Within PBEsol on r2SCAN geometries, molybdenum diffusion via vacancies in HfN (No. 225) (on Hf's site, paired with a vacancy of Hf) (remark: not checked against measurements) is found to have an E$_b$(solute–vacancy), with E$_b$ > 0 for attraction of 0.14 eV. the perovskite polymorph of BaTiO$_3$ ((001) film clamped to the lattice of SrRuO3, space group P4mm, pseudocubic axes a ≤ b) was studied in r2SCAN+rVV10 (remark: this method missed its lab check; the cell is polar, so this may be a frozen ferroelectric's response; r2SCAN+rVV10 missed a lab check of how strain shifts anatase's soft mode), where its soft-mode frequency along the a axis equals 127 1/cm, its wavenumber of the soft transverse optical phonon polarised along b equals 127 1/cm, its frequency of the soft mode polarized along c equals 175 1/cm, its relative weight of the soft mode in the phonon part of the permittivity (E ∥ a) equals 0.97, its soft-mode share of the b-axis lattice permittivity equals 0.97 and its relative weight of the soft mode in the phonon part of the permittivity (E ∥ c) equals 0.43. Within HSE06-D3(BJ)//r2SCAN+rVV10, the reaction O-H* + HfCp(NMe2)3 → O-Hf(NMe2)3* + CpH (HfCp(NMe2)3 = (cyclopentadienyl)tris(dimethylamido)hafnium) on amorphous Si$_2$N$_2$O (1.7 NH$_2$/nm², 3.4 OH/nm², 3.4 NH/nm²) (1.18 nm² cell) (remark: not checked against measurements; its edge-sharing tetrahedra may be unusually reactive; one patch of a glass that a learned potential made; the gaseous product is hardly bound there; the slab has a lower form) is found to have a reaction energy before product desorption, relative to the separated reactants of -0.54 eV. Within rev-vdW-DF2, CH$_3$OH adsorbed on the Co/Si-terminated CoSi(100) surface is found to have a shortest O–Co bond length between adsorbate and surface of 2.07 Å, a longest C–H bond in the adsorbed species of 1.10 Å, an intra-adsorbate C–O bond length of 1.45 Å and an intra-adsorbate O–H bond length of 0.98 Å. Within B2GP-PLYP-D3(BJ)//ωB97X-D3(BJ), the EI fragmentation pathway RuH + e⁻ → Ru⁺ + H + 2e⁻ (gas phase) (remark: not checked against measurements; includes a large, rough spin-orbit shift; an atom's spin-orbit lowering may be too small) is found to have a thermodynamic threshold energy at 0 K of 9.68 eV. The reaction O-Mo(NtBu)2(NMe2)* + H → O-Mo(NtBu)2* + HNMe2 (ligand's removal by a hydrogen atom; following O-H* + Mo(NtBu)2(NMe2)2 → O-Mo(NtBu)2(NMe2)* + HNMe2; the grafted Mo is bonded to one O of the surface) on α-cristobalite SiO2(101) with 4.9 single silanols per nm² (1.63 nm² cell) was studied in r2SCAN+rVV10 (remark: not checked against measurements), where its reaction energy from separated reactants to separated products equals -0.67 eV, its reaction energy excluding product desorption (separated reactants to adsorbed products) equals -2.12 eV and its E$_{des}$ (product) equals 1.45 eV. the gas-phase reaction SeH(OEt) → SeH(OH) + C2H4 was studied in ωB97M(2)//PBE0-D3(BJ) (remark: not checked against measurements), where its single-step enthalpy barrier at 298 K equals 247.8 kJ mol⁻¹. Within RPBE//rev-vdW-DF2, the reaction CH3* + O* → CH2* + OH* on Rh(211) is found to have a transition-state energy relative to the separately adsorbed reactants of 1.44 eV. Within HISS, an iridium interstitial defect ($\mathrm{Ir_{i}}$) in β-Si$_3$N$_4$ (net spin 1 μB at charge 0 and 0 μB at charge -1) (remark: such values missed their lab check) is found to have a Franck–Condon relaxation energy in charge state 0 after a vertical transition from charge state -1 of 1.66 eV, a dimensionless Huang–Rhys coupling constant S for the defect relaxing in charge state 0 from its charge -1 geometry of 72, an effective phonon energy ħΩ in charge state 0, along the 0/-1 configuration coordinate of 20 meV, a Franck–Condon relaxation energy in charge state -1 after a vertical transition from charge state 0 of 1.40 eV, a dimensionless Huang–Rhys coupling constant S for the defect relaxing in charge state -1 from its charge 0 geometry of 58 and an effective phonon energy ħΩ in charge state -1, along the 0/-1 configuration coordinate of 21 meV. Within RPBE//rev-vdW-DF2, CHNH on Si-terminated tetragonal MoSi$_2$(112) (remark: the same calculation in rev-vdW-DF2 missed its lab check) is found to have an energy of formation from CH$_4$(g), NH$_3$(g) and H$_2$(g) of 2.21 eV. Within DFT (LDA), Ba-alloyed SrTiO$_3$ perovskite with 3 Ba on the Sr sublattice per 4 formula units (lowest arrangement found, (001) film clamped to the lattice of LaNiO3, space group P4mm, pseudocubic axes a ≤ b) (remark: the same calculation in r2SCAN+rVV10 missed its lab check; for one orientation of the dopants; the cell is polar, so this may be a frozen ferroelectric's response; r2SCAN+rVV10 missed a lab check of how strain shifts anatase's soft mode; omits the quantum motion that keeps real SrTiO3 non-polar) is found to have a soft-mode frequency along the a axis of 188 1/cm, a wavenumber of the soft transverse optical phonon polarised along b of 188 1/cm, a frequency of the soft mode polarized along c of 172 1/cm, a relative weight of the soft mode in the phonon part of the permittivity (E ∥ a) of 0.12, a soft-mode share of the b-axis lattice permittivity of 0.12 and a relative weight of the soft mode in the phonon part of the permittivity (E ∥ c) of 0.53. gaseous AlH(NiPr2)⁻ (singlet, anion of: (diisopropylamido)hydridoaluminium) was studied in ωB97X-D3(BJ), where its Hirshfeld partial charge on aluminum equals -0.24 e, its q$_{Hirshfeld}$(terminal H on central Al) equals -0.25 e and its Hirshfeld charge on the diisopropylamido ligand equals -0.52 e.